Computed values

crystal & symmetry & method & width of the hyperbolic region [eV] & average interband ε₂ between 800 and 2500 nm \\
\hline
La$_3$MgCo & #12 & r2SCAN & 0.00 & 46 \\
YNi$_4$Ga & #65 & r2SCAN & 0.00 & 48 \\
ScCu$_2$Au & #139 & r2SCAN & 0.00 & 22 \\
LaNi$_2$Al & #59 & r2SCAN & 0.00 & 42 \\
Ca$_2$MgPd$_4$Sn$_3$ & #115 & r2SCAN & 0.00 & 32 \\
SrIrIn$_2$ & #63 & r2SCAN & 0.00 & 27 \\
Nb$_6$Mo$_5$Zn & #71 & r2SCAN & 0.00 & 64 \\
BaCa$_5$Mg$_4$ & #123 & r2SCAN & 0.00 & 20 \\
Sr$_3$Au$_4$Al$_4$ & #71 & r2SCAN & 0.00 & 34 \\
Sr$_2$Mg$_3$Ir$_2$ & #12 & r2SCAN & 0.00 & 35 \\
SrIn$_2$Ga & #38 & r2SCAN & 0.00 & 44 \\
Ca$_2$CuZn & #123 & r2SCAN & 0.00 & 11 \\
La$_8$Zn$_2$Sn & #12 & r2SCAN & 0.00 & 54 \\
Cu$_{11}$As$_3$ & #38 & r2SCAN & 0.00 & 51 \\
YRhIn$_4$ & #63 & r2SCAN & 0.00 & 36 \\
Dy2Ni2In & Cmmm & r2SCAN & 0.00 & 35 \\
Y$_6$PtAu$_5$ & #71 & r2SCAN & 0.00 & 26 \\
Y$_4$ZnSe$_2$ & #12 & r²SCAN+rVV10 & 0.00 & 23 \\
BaCuZn4 & C2/m & r2SCAN & 0.00 & 39 \\
CaAgSn$_3$ & #8 & r2SCAN & 1.12 & 26 \\
SrGaSn & #156 & r2SCAN & 0.11 & 6.5 \\
RhIr$_2$Zn$_3$Ga$_3$ & #189 & r2SCAN & 0.00 & 30 \\
ZrTi & Pmma & r2SCAN & 0.00 & 47 \\
Ca$_2$Ir$_2$GaAl$_3$ & #8 & r2SCAN & 0.00 & 28 \\
Pd$_2$TeSe$_3$ & #12 & r²SCAN+rVV10 & 0.00 & 50 \\
Sr$_5$Mg$_4$Al & #123 & r2SCAN & 0.00 & 19 \\
Y$_2$Ni$_2$Zn$_{15}$ & #166 & r2SCAN & 0.00 & 52 \\
Cu$_5$As & #67 & r2SCAN & 0.00 & 59 \\
CaMg$_2$Ge$_2$ & #129 & r2SCAN & 1.17 & 7.3 \\
Mg2Pd5ZnSi2 & P4/mbm & r2SCAN & 0.00 & 39 \\
Zr$_4$RuN$_2$ & #63 & r2SCAN & 0.00 & 35 \\
La$_4$Ir$_2$Cu & #12 & r2SCAN & 0.00 & 36 \\